PuSi in Pm-3m; GAM; electronic DOS in a window of about ±0.2 eV centered on the Fermi energy 2.874 states/eV per atom; ⟨vF⟩ 1.388 10⁵ m/s; spin polarisation near the Fermi level 86.79 %; maximum atom-resolved spin moment 5.262 μ_B; ΔE (vs. Pnma phase) 321.2 meV atom⁻¹
tetragonal LaAgSbF in P4/nmm, No. 129; MS-B86bl; electronic DOS in a window of about ±0.2 eV centered on the Fermi energy 0.033 states/eV per atom
hexagonal LuZnGe in P6_3/mmc, No. 194; PBEsol+SOC; electronic DOS in a window of about ±0.2 eV centered on the Fermi energy 0.473 states/eV per atom
monoclinic HfW2Sn in P2_1/m, No. 11; PBEsol; electronic DOS in a window of about ±0.2 eV centered on the Fermi energy 0.546 states/eV per atom
rhombohedral CaTcF6 in R-3, No. 148, -3% biaxial strain parallel to (0001); r2SCAN (remark: doubtful: the average over energy may be far from the value at the Fermi level itself, and can even change the other way); electronic DOS in a window of about ±0.2 eV centered on the Fermi energy 1.907 states/eV per atom
trigonal Zr2Ni4ZnAl in P-3m1, No. 164; M06-SX; electronic DOS in a window of about ±0.2 eV centered on the Fermi energy 0.428 states/eV per atom
monoclinic W5Cu in C2/m, No. 12; r2SCAN; electronic DOS in a window of about ±0.2 eV centered on the Fermi energy 0.534 states/eV per atom
orthorhombic Ba2Ru4As3P in Amm2, No. 38; r2SCAN; electronic DOS in a window of about ±0.2 eV centered on the Fermi energy 0.347 states/eV per atom; arithmetic mean of the Voigt and Reuss shear moduli 44.02 GPa; VRH Young's modulus 113.0 GPa; ν (Hill average) 0.284; speed of sound (longitudinal, polycrystalline) 4.454 km s⁻¹; transverse elastic wave velocity in the polycrystal 2.447 km s⁻¹
monoclinic Te3Se4 in C2/m, No. 12, at 1.5 GPa; LDA (remark: doubtful: it relaxed to a cell whose proportions differ from the given one's by over 8%); electronic DOS in a window of about ±0.2 eV centered on the Fermi energy 0.411 states/eV per atom
tetragonal CoAl5 in P4/mmm, No. 123, constrained to the AgAl5 lattice; r2SCAN; electronic DOS in a window of about ±0.2 eV centered on the Fermi energy 0.426 states/eV per atom; arithmetic mean of the Voigt and Reuss shear moduli 31.22 GPa; VRH Young's modulus 80.57 GPa; C11 165.0 GPa; C12 27.01 GPa; C13 22.16 GPa
cubic tetramanganese nitride in Pm-3m, No. 221, +0.8% [111] uniaxial strain; LDA; electronic DOS in a window of about ±0.2 eV centered on the Fermi energy 0.927 states/eV per atom; spin polarisation near the Fermi level 55.08 %; maximum atom-resolved spin moment 2.636 μ_B; strain energy 0.779 meV atom⁻¹; uniaxial normal stress (compression negative) 3.183 GPa; vs measured: unstrained Mn4N (Pm-3m): ordered moment = 0.9 μB (for Mn, face-centre Mn site, antiparallel to corner Mn)
tetragonal Cs2NaNbOF5 in I4mm, No. 107; PBEsol; electronic DOS in a window of about ±0.2 eV centered on the Fermi energy 0.538 states/eV per atom
tetragonal Ca2MgPt4Al3 in P-4m2, No. 115; PBEsol; electronic DOS in a window of about ±0.2 eV centered on the Fermi energy 0.416 states/eV per atom
Zr3Ti3Ir2 in R32; PBEsol; electronic DOS in a window of about ±0.2 eV centered on the Fermi energy 1.284 states/eV per atom
tetragonal Y2BiO2 in I4/mmm, No. 139, at 5 GPa; LAK; electronic DOS in a window of about ±0.2 eV centered on the Fermi energy 0.110 states/eV per atom
Zr2Ta3Cr in R-3m, -1.2% uniaxial strain along [1-100]; HSE06; electronic DOS in a window of about ±0.2 eV centered on the Fermi energy 0.811 states/eV per atom
Ta3V2Mo4 in P-3m1; HSE06 (remark: doubtful); electronic DOS in a window of about ±0.2 eV centered on the Fermi energy 0.704 states/eV per atom
rhombohedral BaSc2FeO6 in R-3, No. 148; PBEsol; electronic DOS in a window of about ±0.2 eV centered on the Fermi energy 0.551 states/eV per atom; spin polarisation near the Fermi level -100 %; maximum atom-resolved spin moment 1.603 μ_B
hexagonal Hf3Rh2PdAl3 in P-62m, No. 189; MS-B86bl; electronic DOS in a window of about ±0.2 eV centered on the Fermi energy 0.454 states/eV per atom
trigonal Nb3Al2Mo4 in P-3m1, No. 164, -4.5% [1-100] uniaxial strain; vdW-DF; electronic DOS in a window of about ±0.2 eV centered on the Fermi energy 0.629 states/eV per atom
GaAl3AsSb3 in P3m1, +2% biaxial strain in the (10-10) plane, other dimensions held; PBEsol (remark: doubtful: the k-mesh, or the interpolation on it, may be too coarse); electronic DOS in a window of about ±0.2 eV centered on the Fermi energy 0.037 states/eV per atom
TaNbV2S6 in R3; r2SCAN; electronic DOS in a window of about ±0.2 eV centered on the Fermi energy 0.500 states/eV per atom
tetragonal Ti2FeIr2PdTl2 in P-4m2, No. 115; r2SCAN; electronic DOS in a window of about ±0.2 eV centered on the Fermi energy 0.420 states/eV per atom; arithmetic mean of the Voigt and Reuss shear moduli 71.06 GPa; VRH Young's modulus 189.5 GPa; C11 248.3 GPa; C12 149.9 GPa; C13 162.8 GPa
orthorhombic Cr3Al2B2 in Cmmm, No. 65, +2% biaxial strain parallel to (001); PBEsol (remark: not the ground state); electronic DOS in a window of about ±0.2 eV centered on the Fermi energy 0.662 states/eV per atom; spin polarisation near the Fermi level -12.89 %; maximum atom-resolved spin moment 2.123 μ_B; strain energy 10.01 meV atom⁻¹; avg. in-plane stress (+ = tension) 7.544 GPa
cubic Hf2Zr6ON in Fm-3m, No. 225, +1% [110] uniaxial strain; TM; electronic DOS in a window of about ±0.2 eV centered on the Fermi energy 0.807 states/eV per atom
cubic MoCo4Pt in F-43m, No. 216, (001) biaxial strain, ε∥ = +3%, ε⊥ = 0; PBEsol (remark: doubtful); electronic DOS in a window of about ±0.2 eV centered on the Fermi energy 1.732 states/eV per atom; spin polarisation near the Fermi level -54.87 %; maximum atom-resolved spin moment 1.198 μ_B; E_MCA (positive: easy axis, negative: easy plane) -0.047 meV atom⁻¹; magnetocrystalline anisotropy constant K (K > 0 for an easy axis) -0.615 MJ/m³; orbital moment of the most magnetic element 0.056 μ_B
orthorhombic Co2Cu3Al3 in Pmmm, No. 47; r2SCAN; electronic DOS in a window of about ±0.2 eV centered on the Fermi energy 0.403 states/eV per atom; spin polarisation near the Fermi level -18.83 %; maximum atom-resolved spin moment 1.107 μ_B
ZrSe3 in Cmcm, at 1 GPa; GFN1-xTB (tight binding); electronic DOS in a window of about ±0.2 eV centered on the Fermi energy 0.105 states/eV per atom
hexagonal ruthenium monoboride in P-6m2, No. 187; rSCAN; electronic DOS in a window of about ±0.2 eV centered on the Fermi energy 0.269 states/eV per atom; ⟨vF⟩ 6.859 10⁵ m/s
trigonal Hg2CdTe3 in P-3m1, No. 164, constrained to the Hg2ZnTe3 lattice; r2SCAN; electronic DOS in a window of about ±0.2 eV centered on the Fermi energy 0.474 states/eV per atom
trigonal Ir2Ni in P-3m1, No. 164, -1.5% biaxial strain parallel to (11-20); HSE06; electronic DOS in a window of about ±0.2 eV centered on the Fermi energy 0.697 states/eV per atom; ⟨vF⟩ 6.436 10⁵ m/s; strain energy 13.11 meV atom⁻¹; avg. in-plane stress (+ = tension) -11.09 GPa
tetragonal tungsten monocarbide in P4/nmm, No. 129, (100) biaxial strain, ε∥ = +2.25%, ε⊥ = 0; r2SCAN; electronic DOS in a window of about ±0.2 eV centered on the Fermi energy 0.478 states/eV per atom; ⟨vF⟩ 7.285 10⁵ m/s; strain energy 24.67 meV atom⁻¹; avg. in-plane stress (+ = tension) 16.14 GPa